DFT results

According to r²SCAN-D4/SMD//B3LYP-D4, the aqueous cleavage of the Hf-O bond of Hf(OH)3-OZr(OH)3 (a cluster model of doped or mixed HfO2) by H3PO4 (3 further explicit waters, etchant at 1 mol/L, a path on which the metal first binds the new group) (remark: this method missed its lab check; includes the metal's uptake of water; the metal may hold too few waters; forms with a further bridge, which can be much lower, were left out) has a ΔGRC relative to isolated reactants (T = 25 °C) of -67.7 kJ/mol, a ΔG_TS1 relative to the sum of the isolated reactants (Hf–O bond making, T = 25 °C) of -65.6 kJ/mol, a Gibbs free energy of the first intermediate (bond intact, new non-water ligand on the metal) relative to the separated reactants at 25 °C of -122.5 kJ/mol, a Gibbs energy ΔG of transition state 2 (transfer of hydrogen) relative to the infinitely separated reactants at 25 °C of -101.2 kJ/mol, a Gibbs free energy change at 25 °C from the separated reactants to the second intermediate, with the bond intact and a new non-water ligand on the metal center of -123.6 kJ/mol and a ΔG‡ for Hf-O bond formation via TS3 measured from the separated reactants at 25 °C of -113.8 kJ/mol.

According to r²SCAN-D4/SMD//B3LYP-D4, the reaction of HBr with Ge(OH)3–OSiH3 (model compound for oxidized SiGe) that cleaves the Ge–O linkage in aqueous solution (3 additional explicit water molecules, 1 M preassociated etchant, associative pathway) (remark: this method missed its lab check) has a ΔGRC relative to isolated reactants (T = 25 °C) of 13.2 kJ/mol, a relative Gibbs energy of the intermediate adduct (25 °C, separated reactants taken as zero) of 41.4 kJ/mol, a Gibbs free energy change ΔG on going from the separated reactants to the second TS (Ge–O scission) at 25 °C of 45.8 kJ/mol and a ΔG of the product complex vs. separated reactants (25 °C) of 24.7 kJ/mol.

According to LC-ωPBE-D3(BJ)/SMD//B3LYP-D4, aqueous-phase hydrolytic cleavage of the Si–F bond of SiH3-F with H3O⁺ as the acid (3 added explicit waters, c(etchant) = 1 mol/L, along the associative path) (remark: this method missed its lab check; probably too high, as the hydronium must stay beside the bond) has a ΔGRC relative to isolated reactants (T = 25 °C) of 30.9 kJ/mol, a relative Gibbs energy of the intermediate adduct (25 °C, separated reactants taken as zero) of 47.9 kJ/mol, a ΔG(TS2, Si–F cleavage + H transfer) vs. separated reactants at 25 °C of 69.6 kJ/mol and a ΔG of the product complex vs. separated reactants (25 °C) of 57.5 kJ/mol.

At the ωB97M-V/SMD//B3LYP-D4 level, the aqueous cleavage of the Si-O bond of Si(OSiH3)2(CH3)-OSiH3 (a cluster model of a low-k organosilicate) by HO2⁻ (keeping its O-O bond) (3 added explicit waters, c(etchant) = 1 mol/L, along the associative path) (remark: this method missed its lab check) shows a ΔGRC relative to isolated reactants (T = 25 °C) of 27.0 kJ/mol, a ΔG_TS1 relative to the sum of the isolated reactants (Si–O bond making, T = 25 °C) of 44.5 kJ/mol, a relative Gibbs energy of the intermediate adduct (25 °C, separated reactants taken as zero) of 18.7 kJ/mol, a Gibbs free energy change ΔG on going from the separated reactants to the second TS (Si–O scission) at 25 °C of 57.6 kJ/mol and a ΔG of the product complex vs. separated reactants (25 °C) of 19.4 kJ/mol.

At the r²SCAN-D4/SMD//B3LYP-D4 level, the breaking of the Al-O bond by aqueous F⁻ in aluminum silicate modeled as the cluster Al(OH)2(H2O)-OSi(OH)3 (plus 3 explicit H2O, etchant conc. 1 M, route beginning with attachment of the incoming group to the metal) (remark: this method missed its lab check; includes the metal's uptake of water; the metal may hold too few waters; forms with a further bridge, which can be much lower, were left out) shows a ΔGRC relative to isolated reactants (T = 25 °C) of -28.9 kJ/mol, a ΔG_TS1 relative to the sum of the isolated reactants (Al–F bond making, T = 25 °C) of 4.4 kJ/mol, a Gibbs free energy of the first intermediate (bond intact, new non-water ligand on the metal) relative to the separated reactants at 25 °C of -61.4 kJ/mol, a G(TS2, 2 H transfers) − G(separated reactants) at 25 °C of -7.8 kJ/mol, a Gibbs free energy change at 25 °C from the separated reactants to the second intermediate, with the bond intact and a new non-water ligand on the metal center of -21.5 kJ/mol and a ΔG of the product complex vs. separated reactants (25 °C) of -41.8 kJ/mol.

According to PBE0-D3(BJ)/SMD//B3LYP-D4, the aqueous cleavage of the Si-C bond of Si(OH)3-CH(SiH3)2 (a cluster model of SiC or SiCO) by OH⁻ (3 further explicit waters, etchant at 1 mol/L, associative path) (remark: this method missed its lab check) has a ΔGRC relative to isolated reactants (T = 25 °C) of -14.6 kJ/mol, a ΔG_TS1 relative to the sum of the isolated reactants (Si–O bond making, T = 25 °C) of 50.8 kJ/mol, a relative Gibbs energy of the intermediate adduct (25 °C, separated reactants taken as zero) of 27.9 kJ/mol, a Gibbs energy at 25 °C of the second transition state, where the Si–C bond is cleaved and hydrogen is transferred, referenced to infinitely separated reactants of 66.2 kJ/mol and a ΔG of the product complex vs. separated reactants (25 °C) of -81.9 kJ/mol.

According to r²SCAN-D4/SMD//B3LYP-D4, the splitting of the Si–Si linkage in Si(OH)3-SiH3 (a molecular model of silicon) by the combined action of HF and H3O⁺ in water (3 additional explicit water molecules, 1 M preassociated etchant, associative pathway) (remark: this method missed its lab check) has a ΔGRC relative to isolated reactants (T = 25 °C) of 20.4 kJ/mol, a relative Gibbs energy of TS1 (Si-F bond forming and H transfer, 25 °C, separated reactants taken as zero) of 56.1 kJ/mol, a relative Gibbs energy of the intermediate adduct (25 °C, separated reactants taken as zero) of 49.9 kJ/mol, a second transition-state free energy at 25 °C for silicon–silicon bond cleavage with 2 hydrogen transfers, referenced to infinitely separated reactants of 98.8 kJ/mol and a ΔG of the product complex vs. separated reactants (25 °C) of -103.2 kJ/mol.

At the LC-ωPBE-D3(BJ)/SMD//B3LYP-D4 level, Si–O bond cleavage in SiH(OSiH3)2–OSiH3 (hydrogen silsesquioxane cluster model) by HF with H3O⁺ in aqueous solution (3 additional explicit water molecules, 1 M preassociated etchant, associative pathway) (remark: this method missed its lab check) shows a ΔGRC relative to isolated reactants (T = 25 °C) of 37.3 kJ/mol, a free energy of activation from the separated reactants to the first transition state at 25 °C (Si–F bond formation with 3 hydrogen transfers) of 78.2 kJ/mol, a ΔG of the first intermediate (adduct) vs. separated reactants at 25 °C of 54.9 kJ/mol, a ΔG(separated reactants → adduct Int2) at 25 °C of 56.2 kJ/mol and a ΔG of the product complex vs. separated reactants (25 °C) of 26.6 kJ/mol.

At the ωB97M-V/C-PCM//B3LYP-D4 level, the aqueous cleavage of the Si-O bond of SiF3-OAs(OH)2 (a cluster model of arsenic-doped oxide) by OH⁻ (3 further explicit waters, etchant at 1 mol/L, associative path) (remark: this method missed its lab check) shows a ΔGRC relative to isolated reactants (T = 25 °C) of -33.8 kJ/mol, a relative Gibbs energy of TS1 (Si-O bond forming and H transfer, 25 °C, separated reactants taken as zero) of -19.9 kJ/mol, a ΔG of the first intermediate (adduct) vs. separated reactants at 25 °C of -93.9 kJ/mol, a G_rel(TS2) at 25 °C (Si–O bond making, isolated reactants = 0) of -53.2 kJ/mol, a ΔG(separated reactants → adduct Int2) at 25 °C of -59.0 kJ/mol and a Gibbs free energy of TS3 (3 H transfers) relative to the separated reactants at 25 °C of -22.0 kJ/mol.

According to ωB97M-V/C-PCM//B3LYP-D4, the aqueous cleavage of the Si-O bond of Si(OH)2-O in the ring Si(OH)2O(SiH2O) (a cluster model of strained SiO2) by OH⁻ (3 further explicit waters, etchant at 1 mol/L, associative path) (remark: this method missed its lab check) has a ΔGRC relative to isolated reactants (T = 25 °C) of -34.2 kJ/mol, a ΔG of the first intermediate (adduct) vs. separated reactants at 25 °C of 7.8 kJ/mol, a Gibbs energy ΔG of transition state 2 (transfer of hydrogen) relative to the infinitely separated reactants at 25 °C of 11.2 kJ/mol, a ΔG(separated reactants → adduct Int2) at 25 °C of 5.8 kJ/mol, a relative free energy ΔG of the adduct INT3 at 25 °C with the separated reactants as reference of -58.5 kJ/mol and a ΔG‡ of TS4 (Si–O bond scission) measured from the separated reactants at 25 °C of -56.4 kJ/mol.

According to ωB97M-V/C-PCM//B3LYP-D4, the aqueous oxidation of the Si-Si bond of Si(AsH2)(SiH3)(OH)-SiH3 (a cluster model of silicon with arsenic) by HO2⁻ (reactants plus 3 explicit H2O, etchant conc. 1 M, multistep oxidative route) (remark: this method missed its lab check) has a ΔGRC relative to isolated reactants (T = 25 °C) of -16.4 kJ/mol, a ΔG_TS1 relative to the sum of the isolated reactants (Si–O bond making, T = 25 °C) of 11.1 kJ/mol, a relative Gibbs energy of the intermediate adduct (25 °C, separated reactants taken as zero) of -22.1 kJ/mol, a TS2 free energy relative to the sum of the isolated reactants (Si-O forms as Si-Si and O-O break with H transfer, T = 25 °C) of 6.2 kJ/mol and a ΔG of the product complex vs. separated reactants (25 °C) of -545.7 kJ/mol.

According to r²SCAN-D4/SMD//B3LYP-D4, the aqueous cleavage of the Si-Br bond of SiH(SiH3)2-Br (a cluster model of silicon after a halogen's etch) by water (3 further explicit waters, in pure water, associative path) (remark: this method missed its lab check) has a ΔGRC relative to isolated reactants (T = 25 °C) of 19.7 kJ/mol, a relative Gibbs energy of the intermediate adduct (25 °C, separated reactants taken as zero) of 9.8 kJ/mol, a ΔG(TS2, Si–Br cleavage + H transfer) vs. separated reactants at 25 °C of 5.8 kJ/mol and a ΔG of the product complex vs. separated reactants (25 °C) of -13.7 kJ/mol.

At the DLPNO-CCSD(T)/CBS//B3LYP-D4 plus ωB97M-V/SMD solvation level, the aqueous cleavage of the Si-O bond of Si(OH)F2-OSiH3 (a cluster model of SiO2) by HF (3 further explicit waters, etchant at 1 mol/L, associative path) (remark: this method missed its lab check) shows a ΔGRC relative to isolated reactants (T = 25 °C) of 24.6 kJ/mol, a free energy of activation from the separated reactants to the first transition state at 25 °C (Si–F bond formation with 2 hydrogen transfers) of 46.0 kJ/mol, a ΔG of the first intermediate (adduct) vs. separated reactants at 25 °C of 20.9 kJ/mol, a ΔG(separated reactants → adduct Int2) at 25 °C of 32.2 kJ/mol, a free energy at 25 °C of the third activated complex (cleavage of the Si-O bond) with the separated reactants taken as zero of 30.9 kJ/mol and a ΔG of the product complex vs. separated reactants (25 °C) of 32.3 kJ/mol.

According to ωB97M-V/C-PCM//B3LYP-D4, the aqueous cleavage of the Si-O bond of Si(OSiH3)3-OH (a cluster model of SiO2) by water (helped by H3PO4) (3 further explicit waters, etchant at 1 mol/L, associative path) (remark: this method missed its lab check) has a ΔGRC relative to isolated reactants (T = 25 °C) of 17.5 kJ/mol, a free energy of activation from the separated reactants to the first transition state at 25 °C (Si–O bond formation with 2 hydrogen transfers) of 80.2 kJ/mol, a relative Gibbs energy of the intermediate adduct (25 °C, separated reactants taken as zero) of 78.7 kJ/mol, a Gibbs free energy change ΔG on going from the separated reactants to the second TS (Si–O scission) at 25 °C of 64.2 kJ/mol and a ΔG of the product complex vs. separated reactants (25 °C) of 26.4 kJ/mol.

According to DLPNO-CCSD(T)/CBS//B3LYP-D4 plus ωB97M-V/SMD solvation, the wet-etch reaction in which aqueous OH⁻ breaks the Ge-Ge bond of germanium modeled as a GeH2(GeH3)-GeH3 cluster (direct reaction in 1 M etchant without forming an adduct, 3 extra explicit solvent waters) (remark: this method missed its lab check) has a ΔGRC relative to isolated reactants (T = 25 °C) of 35.0 kJ/mol, a relative free energy of the post-cleavage intermediate carrying a new group on its center (25 °C, sum of isolated reactants set to zero) of 88.3 kJ/mol, a Gibbs energy ΔG of transition state 2 (transfer of hydrogen) relative to the infinitely separated reactants at 25 °C of 112.3 kJ/mol and a ΔG of the product complex vs. separated reactants (25 °C) of 39.1 kJ/mol.

According to r²SCAN-D4/SMD//B3LYP-D4, the oxidation of the Ge-Ge bond in the SiGe cluster model Ge(SiH3)2(OH)-GeH3 by aqueous H2O2 (one-step oxidation, [etchant] = 1 M, 3 extra explicit H2O) (remark: this method missed its lab check) has a ΔGRC relative to isolated reactants (T = 25 °C) of 15.2 kJ/mol, a Gibbs energy of the transition state relative to the separated reactants (2 Ge-O bonds form, Ge-Ge breaks, O-O breaks and 2 H transfers, 25 °C) of 92.2 kJ/mol and a ΔG of the product complex vs. separated reactants (25 °C) of -345.0 kJ/mol.